compound  symmetry  method  remark  β of the conventional cell [°]
Cu3AuAg2Zn8  Pm  DFT-r2SCAN  -  110.2
monoclinic BaI4V  P2/m, no. 10  r²SCAN+D3(BJ)  doubtful  93.03